{"compound": "clean (110) surface of copper", "system": "O atom (in ClMoO2; bonded to Mo, and to 2 Cu of the surface) of the adsorbed product of the step MoO2Cl2 → MoO2Cl* + Cl*, areal coverage of 0.93 per square nanometer", "method": "RPBE ΔSCF on r2SCAN+rVV10 geometries", "remark": "its lab check passed, but had no case like this; not fully relaxed in its magnetic state; the product may have lower forms", "O 1s core-level binding energy relative to EF (calibrated against one experimental peak) [eV]": 530.33}
{"compound": "hydroxylated monoclinic HfO2(001), with 7.6 bridging OH per nm²", "system": "surface O atom (bonded to 2 Hf, and to Hf of the adsorbate; 0.1 Å below the adsorbate-free surface's top heavy atom; one of 2 alike) beside the adsorbed product of the step O-H* + (O)2Hf(NMe2)2* → (O)3Hf(NMe2)* + HNMe2 (earlier: Hf(NMe2)4 binds at O-H and loses NMe2 as HNMe2, then the grafted group loses NMe2 as HNMe2 to another O-H), coverage 0.95 per nm²", "method": "PBEsol ΔSCF on r2SCAN+rVV10 geometries", "remark": "its lab check passed, but had no case like this; the product may have lower forms", "O 1s core-level binding energy (CLBE, from the surface's pre-adsorption vacuum level, aligned to one measured peak) [eV]": 535.03, "O 1s relative binding energy (substrate line set to zero) [eV]": -0.38}
{"compound": "α-cristobalite SiO2(101) with surface Si-H at 4.9 per square nanometre", "system": "O atom (in C2H5O2; bonded to C, and to Si of the surface) of reacted acetic acid (turned into C2H5O2 (with H from the slab, on Si)), areal coverage of 0.61 per square nanometer", "method": "HSE06 ΔSCF on r2SCAN+rVV10 geometries", "remark": "its lab check passed, but had no case like this; other products may be lower", "O 1s core-level binding energy (CLBE, from the surface's pre-adsorption vacuum level, aligned to one measured peak) [eV]": 537.56, "O 1s relative binding energy (substrate line set to zero) [eV]": -0.07}
{"compound": "hydroxylated h-La2O3(0001) with 10.0 OH nm⁻²", "system": "surface O atom (bonded to O and 3 La; 2.7 Å below the adsorbate-free surface's top heavy atom) beside reacted XeF2 (split into Xe (with no bond to the surface) and 2 × F (on La)), areal coverage of 0.83 per square nanometer", "method": "PBEsol ΔSCF on r2SCAN+rVV10 geometries", "remark": "its lab check passed, but had no case like this; one of several forms of this termination; the surface is metastable, as it has a lower form; other products may be lower; a little less sure, as it converged slowly", "O 1s core-level binding energy (CLBE, from the surface's pre-adsorption vacuum level, aligned to one measured peak) [eV]": 535.18}
{"compound": "pristine anatase TiO2(101)", "system": "surface O atom (bonded to 2 Ti, and to Ga of the adsorbate; level with the adsorbate-free surface's top heavy atom) beside intact adsorbed GaEt3, areal coverage of 0.86 per square nanometer", "method": "r2SCAN ΔSCF on r2SCAN+rVV10 geometries", "remark": "its lab check passed, but had no case like this", "O 1s core-level binding energy (CLBE, from the surface's pre-adsorption vacuum level, aligned to one measured peak) [eV]": 535.71, "O 1s relative binding energy (substrate line set to zero) [eV]": 0.13, "O 1s BE shift from the substrate line (initial-state part only) [eV]": 0.02, "final-state component of the O 1s CLS (referenced to the substrate line) [eV]": 0.11}
{"compound": "clean β-Si3N4(0001) surface", "system": "O atom (in C4H10AlO; bonded to C and Al, and to Si of the surface) of the adsorbed product of the step AlMe2(OiPr) → AlMe(OiPr)* + Me*, areal coverage of 0.67 per square nanometer", "method": "r2SCAN ΔSCF on r2SCAN+rVV10 geometries", "remark": "its lab check passed, but had no case like this; the surface is metastable, as it has a lower form; the product may have lower forms", "O 1s core-level binding energy (CLBE, from the surface's pre-adsorption vacuum level, aligned to one measured peak) [eV]": 538.37}
{"compound": "(2×1)-reconstructed Ge(100) surface with one Ge–OH and one Ge–H per dimer, all Ge–OH on the same side of the row", "system": "surface O atom (bonded to Ge, and to Ti of the adsorbate; level with the adsorbate-free surface's top heavy atom) beside the adsorbed product of the step O-H* + Ti(NMe2)4 → O-Ti(NMe2)3* + HNMe2, areal coverage of 0.78 per square nanometer", "method": "HSE06 ΔSCF on r2SCAN+rVV10 geometries", "remark": "its lab check passed, but had no case like this; the product may have lower forms", "O 1s core-level binding energy (CLBE, from the surface's pre-adsorption vacuum level, aligned to one measured peak) [eV]": 534.75}
{"compound": "Al2O3(0001) (α phase, clean surface)", "system": "surface O atom (bonded to 3 Al, and to Ti of the adsorbate; level with the adsorbate-free surface's top heavy atom; O-Al 1.80 to 2.00 Å, O-adsorbate Ti 2.17 Å) beside intact adsorbed TiI4, areal coverage of 0.73 per square nanometer", "method": "PBEsol ΔSCF on r2SCAN+rVV10 geometries", "remark": "its lab check passed, but had no case like this; partly dissociated, with a bond stretched by over 18%; at best metastable, as a reacted form is lower", "O 1s core-level binding energy (CLBE, from the surface's pre-adsorption vacuum level, aligned to one measured peak) [eV]": 536.07, "O 1s relative binding energy (substrate line set to zero) [eV]": 0.60}
{"compound": "non-crystalline InGaZnO4 carrying 6.9 OH per nm² of surface", "system": "O atom (in C4H13HfN2O; bonded to H and Hf; accepting an H bond from O) of the adsorbed product of the step O-Hf(NMe2)3* + H2O → O-Hf(NMe2)2(OH)* + HNMe2 (earlier: Hf(NMe2)4 binds at O-H and loses NMe2 as HNMe2), areal coverage of 0.86 per square nanometer", "method": "r2SCAN ΔSCF on r2SCAN+rVV10 geometries", "remark": "its lab check passed, but had no case like this; one small patch, and a learned potential made the glass; the surface is metastable, as it has a lower form; the product may have lower forms", "O 1s core-level binding energy (CLBE, from the surface's pre-adsorption vacuum level, aligned to one measured peak) [eV]": 536.13, "O 1s relative binding energy (substrate line set to zero) [eV]": 1.58, "O 1s BE shift from the substrate line (initial-state part only) [eV]": 0.25, "final-state component of the O 1s CLS (referenced to the substrate line) [eV]": 1.33}
{"compound": "bare monoclinic ZrO2(-111)", "system": "O atom (bonded to C and Al, and to Zr of the surface) of intact adsorbed AlMe2(OiPr), coverage 0.75 per nm²", "method": "r2SCAN ΔSCF on r2SCAN+rVV10 geometries", "remark": "its lab check passed, but had no case like this", "O 1s core-level binding energy (CLBE, from the surface's pre-adsorption vacuum level, aligned to one measured peak) [eV]": 536.87, "O 1s relative binding energy (substrate line set to zero) [eV]": 1.72, "O 1s BE shift from the substrate line (initial-state part only) [eV]": 0.76, "final-state component of the O 1s CLS (referenced to the substrate line) [eV]": 0.96}
{"compound": "InP(110) (clean surface)", "system": "O atom (bonded to H and O, and to In of the surface) of intact adsorbed H2O2, areal coverage of 0.68 per square nanometer", "method": "PBEsol ΔSCF on r2SCAN+rVV10 geometries", "remark": "its lab check passed, but had no case like this; at best metastable, as a reacted form is lower; less sure, as electrons probably drifted into a level that the hole pulls down", "O 1s core-level binding energy (CLBE, from the surface's pre-adsorption vacuum level, aligned to one measured peak) [eV]": 538.65}
{"compound": "OH/H-terminated Si0.5Ge0.5(100) (OH on Si and H on Ge of each dimer, alternating sides along the row)", "system": "surface O atom (bonded to Si, and to Zr of the adsorbate; 0.1 Å above the adsorbate-free surface's top heavy atom) beside reacted ZrCp(NMe2)3 (turned into C11H24N3Zr (with H from the slab, on O)), areal coverage of 0.82 per square nanometer", "method": "r2SCAN ΔSCF on r2SCAN+rVV10 geometries", "remark": "its lab check passed, but had no case like this; one random arrangement of the alloy; other products may be lower", "O 1s core-level binding energy (CLBE, from the surface's pre-adsorption vacuum level, aligned to one measured peak) [eV]": 534.45}